Computed values

aqueous cleavage of the Si-O bond of Si(CH3)3-OSi(OH)3 (a cluster model of a silylated oxide or low-k film) by two HF, 3 additional explicit water molecules, 1 M preassociated etchant, direct pathway without adduct formation; ωB97M-V/C-PCM//B3LYP-D4 (remark: this method missed its lab check); Gibbs free energy of association of the separated reactants into the reactant complex at 25 °C 27.3 kJ/mol